Simulation summary

SrIrSb in Pnma | r2SCAN+rVV10 | bulk modulus K 98 GPa
TiNi2Pt in Cmcm | r²SCAN | bulk modulus K 228 GPa
Au2GeP3 in Pc | r²SCAN | bulk modulus K 91 GPa
Bi4Ni6O19 in I23 | r²SCAN | bulk modulus K 149 GPa